[r²SCAN+rVV10] alpha-cristobalite SiO2 (101) surface, single silanol coverage 4.9 /nm², reaction O-Co(MeCp)* + H2O → O-Co(OH)* + MeCpH (co-reactant's ligand exchange; following O-H* + Co(MeCp)2 → O-Co(MeCp)* + MeCpH; the grafted Co is bonded to one O and one OH of the surface), 1.63 nm² cell (remark: not checked against measurements; the reference surface relaxed to a lower form): adsorption energy before reaction (negative if bound) = -0.85 eV, reaction energy (from the separated reactants to the separated products) = 0.74 eV, reaction energy (from the separated reactants to the separated products, at the best site found) = 0.68 eV, reaction energy (from the separated reactants to the adsorbed products, before desorption) = -0.56 eV, desorption energy of the gaseous product = 1.30 eV
[HSE06-D3(BJ)//r²SCAN+rVV10 with a CCSD(T) cluster correction] Si(100)-(2×1), with one Cl on each dimer atom, etch step (*Si)2SiCl2 + Br(g) → (*Si)SiBrCl2 + *Si• (Br• breaking the Si-Si back bond; once the site has reacted with 1 Cl2), 1.18 nm² cell (remark: not checked against measurements; includes the strain of a crowded layer; without the halogen atom's spin-orbit coupling): adsorption energy before reaction (negative if bound) = -0.21 eV
[HSE06-D3(BJ)//r²SCAN+rVV10 with a ωB97M-V cluster correction] Ge(111):H (1 H per top Ge), etch step (*Ge)2GeBr2 + HBr(g) → (*Ge)GeBr3 + *GeH (HBr breaking the Ge-Ge back bond; once the site has reacted with 1 HBr), 1.25 nm² cell (remark: not checked against measurements): adsorption energy before reaction (negative if bound) = -0.26 eV, reaction energy (from the separated reactants to the product) = -0.12 eV